Computed values

Task: estimate the r2SCAN with the gap of HSE06, with independent particles result for Ba2O10Pb2Ti3 (Fmm2).
Answer: highest principal refractive index at 532 nm 2.48

Task: estimate the r2SCAN with the gap of HSE06, with independent particles result for Ba8HfO24Ti7 (I4mm).
Answer: highest principal refractive index at 532 nm 2.32